{"formula": "BaBi2O6", "sg": "No. 162", "case": "T = 600 K", "xc": "r2SCAN meta-GGA", "single-grain lattice thermal conductivity κl (a axis, 100 nm grain) [W m-1 K-1]": 2.1, "lattice thermal conductivity κL of an individual 100 nm crystallite along the b axis [W m-1 K-1]": 2.1, "κL ∥ c (within one 100 nm grain) [W m-1 K-1]": 1.1}
{"formula": "Ba2TiSi2O8", "sg": "No. 100", "xc": "r2SCAN meta-GGA", "static dielectric constant": 14, "experimental value": "static permittivity = 15 (fresnoite, tetragonal, single crystal, along a, constant stress)"}
{"formula": "GaPSeS3", "sg": "No. 1", "xc": "r2SCAN meta-GGA", "centroid of the Ga-projected phonon DOS [cm-1]": 174, "centroid of the P-projected phonon DOS [cm-1]": 397, "centroid of the Se-projected phonon DOS [cm-1]": 145, "centroid of the S-projected phonon DOS [cm-1]": 252}
{"formula": "Ba2LuBiO6", "sg": "No. 148", "xc": "r2SCAN meta-GGA", "nearest-neighbour Bi–O distance [Å]": 2.10, "nearest-neighbour Lu–O distance [Å]": 2.18, "nearest-neighbour Ba–O distance [Å]": 2.81}